Simulation summary

Crystal & Space group & System & Theory & Calculated E_gap [eV] \\
\hline
ZrSe2 & - & sheet, on the lattice of ZrS2 & HSE06 & 0.8 \\
Na2Cs3Cl3IBr & No. 119 & using the Cs3Ag2Cl3IBr cell parameters & r²SCAN+D4 & 3.9 \\
AlZn3ScO6 & No. 160 & (11-20) biaxial strain, ε = -2.25% & HSE06 & 3.9 \\
RuSc6Te2 & No. 189 & uniaxial strain ∥ [1-100]: -2.25%, transverse dimensions constant & rSCAN & 0.0 \\
RuBe4Ge & No. 216 & - & HSE06 & 0.0 \\
MnAl12 & Im-3 & - & PBEsol+DMFT & 0.0 \\
IrN2 & P21/c & -1% uniaxial strain along [010] & HSE06 & 1.1 \\
PtHfCa4O8 & No. 10 & - & HSE06 & 3.0 \\
GaCu2AgTe4 & No. 121 & - & rMS-RPBEl & 0.0 \\
CaYPTe & R3m & on the lattice of CaLaPTe & r2SCAN & 1.1 \\
SnFe3 & No. 194 & - & LDA & 0.0 \\
SnHgCu2Te4 & No. 121 & +3% biaxial (100) strain at constant perpendicular cell length & HSE06 & 0.2 \\
Ti2S3Te & No. 156 & under an applied pressure of 6 GPa & HSE06+D3(BJ) & 0.0 \\
Al3RhMg2 & No. 166 & under an applied pressure of 20 GPa & MVS & 0.0 \\
AsSCl & No. 2 & using the AsSBr cell parameters & MN15 & 4.0 \\
Ta2Sn2SSe7 & No. 156 & +1.6% biaxial (0001) strain at constant perpendicular cell length & HSE06+D3(BJ) & 0.0 \\